Computed values

zinc-blende CdTe (F-43m) was studied in hybrid DFT (HSE06), where its distance from Cd to Te (the 4 nearest Te) equals 2.84 Å and its stretching force constant between Cd and Te (the 4 nearest Te) equals 3.1 eV/Å².